Computed values

## Ba3SnO (Imma), S substituting for O, 1 in 6
HSE06 results
substitutional energy: 1.5 eV

## SSc2Se (P6_3/mmc, #194), Br atom occupying a Se lattice site (Br_Se), 1/8 substitution
rev-vdW-DF2 results
remark: doubtful: it includes the strain energy of another functional's geometry
substitutional energy: 1.0 eV

## strontium lutetium copper selenide SrLuCuSe3 (Cmcm, #63), Te atom occupying a Se lattice site (Te_Se) (5-fold site), 1/18 substitution
r²SCAN results
substitutional energy: 0.9 eV

## LaPt3Sn (P2), Ga substituting for Sn, 1 in 6
PBEsol results
remark: doubtful: it relaxed to a cell whose proportions differ from the given one's by over 8%
substitutional energy: -0.1 eV

## IrO2 (P42/mnm), Ti substituting for Ir, 1 in 8
PET-MAD-S 1.6 (machine-learned potential) results
substitutional energy: -6.4 eV

## La8CoCu2 (C2/m), Ni substituting for Cu, 1 in 6
r²SCAN results
substitutional energy: -0.4 eV

## TiIr2Ga (P4/mmm), Al substituting for Ga, 1 in 8
SevenNet-0 (machine-learned potential) results
substitutional energy: -0.8 eV

## In2GaAlSb4 (P-4m2), Cd substituting for In (site 2 of 3), 1 in 8
MACE-MPA-0 (machine-learned potential) results
substitutional energy: 0.2 eV

## GaVO4 (gallium orthovanadate) (Cmcm, #63), Nb atom occupying a vanadium lattice site (Nb_V), 1/6 substitution
r²SCAN-L results
remark: doubtful: it includes the strain energy of another functional's geometry
substitutional energy: -0.5 eV

## Br2IK (R-3m, #166), Se atom occupying a Br lattice site (Se_Br), 1/14 substitution
PBEsol results
substitutional energy: 1.9 eV

## Ni3Si (P63/mmc), Al substituting for Ni, 1 in 18
PET-OMat-S (machine-learned potential) results
substitutional energy: -0.5 eV

## potassium zinc fluoride K3ZnF6 (I4/m, #87), Sr atom occupying a K lattice site (Sr_K) (8-fold site), 1/9 substitution
HSE06 results
substitutional energy: -6.6 eV

## iron chromium telluride FeCr2Te4 (C2/m, #12), Bi atom occupying a Te lattice site (Bi_Te) (5-fold site), 1/16 substitution
PET-OMat-S (machine-learned potential) results
substitutional energy: 0.9 eV

## TiNb3Co8 (P3m1), Ta substituting for Nb (next to 12 Co and 4 Nb), 1 in 9
PBEsol results
substitutional energy: -0.2 eV

## Pb4S2Se3Sn (R3m, #160), P atom occupying a Se lattice site (P_Se) (site 3 of 3), 1/12 substitution
r²SCAN results
remark: doubtful
substitutional energy: 1.5 eV

## TiV (P4/nmm), Hf substituting for Ti, 1 in 16
LDA results
remark: doubtful: it includes the strain energy of another functional's geometry
substitutional energy: 0.2 eV

## Mo3S3Te5V (P1, #1), Bi atom occupying a Mo lattice site (Bi_Mo) (site 1 of 3), 1/6 substitution
HSE06 results
remark: doubtful: it includes the strain energy of another functional's geometry
substitutional energy: 4.2 eV

## Cd3Se2Te4Zn3 (P3m1, #156), Hg atom occupying a Cd lattice site (Hg_Cd) (site 1 of 3), 1/12 substitution
LDA results
remark: doubtful: it includes the strain energy of another functional's geometry
substitutional energy: 0.4 eV

## hafnium zirconium titanium selenide Hf3ZrTiSe10, Cl atom occupying a Se lattice site (Cl_Se) (site 2 of 10) in a sheet, 1/20 substitution
HSE06 results
remark: doubtful: it includes the strain energy of another functional's geometry
substitutional energy: -0.3 eV

## Br2Cl2Hf (P2/c, #13), La atom occupying a Hf lattice site (La_Hf), 1/6 substitution
HSE06+D3(BJ) results
substitutional energy: 0.3 eV

## magnesium cadmium mercury sulfide MgCd2Hg2S5 (I-4m2, #119), Sb atom occupying a Mg lattice site (Sb_Mg), 1/5 substitution
r²SCAN results
substitutional energy: 4.6 eV

## Ge3O8Sn (P2/m, #10), Se atom occupying an O lattice site (Se_O) (site 3 of 4), 1/32 substitution
HSE06 results
substitutional energy: 6.1 eV

## rock-salt stannous selenide, Li atom occupying a Sn lattice site (Li_Sn), 1/16 substitution
PBEsol results
remark: doubtful
substitutional energy: -1.2 eV

## In3O8P2 (I-43d, #220), S atom occupying a P lattice site (S_P), 1/8 substitution
PBEsol results
substitutional energy: 5.2 eV